Formula; Symmetry; Case; Functional; Result
monoclinic K2N2F; #12; (010)-oriented surface, 7.6 Å thick; BLYP; work function φ 0.74 eV
CoNiSi2; P21; (001) surface, 8.8 Å film; DFT (r2SCAN); work function φ 4.76 eV
MgIr8; -; film with its surfaces parallel to the (110) planes, approx. thickness: 12 Å, orientation: {100} (parent cubic basis), substitution: Co for outermost Ir; DFT (r2SCAN); "N(E) within ~0.2 eV of EF 0.809 states/eV per atom; degree of spin polarisation around EF -21.14 %; largest local spin magnetic moment μ_spin 2.111 μ_B"
tetragonal lead titanate; -; chromium atom occupying a titanium lattice site (CrTi), sublattice concentration 1/8; r2SCAN+rVV10; ΔE_sub 4.21 eV